LuPd2 (I4/mmm), on the lattice of LuAg2 by LDA (remark: doubtful) → average Fermi velocity 4.125 10⁵ m/s
Ru3Mo (#194), (0001)-plane biaxial strain: +1.5% by r2SCAN (remark: doubtful) → energy relative to the unstrained structure 12.04 meV/atom
HfMgCaGe2 (#65), (001)-plane biaxial strain: -1% by PBE → mean atomic volume 20.7 Å3/atom
MoWSe2Te2 (#44) by PBE → calculated energy band gap 0.65 eV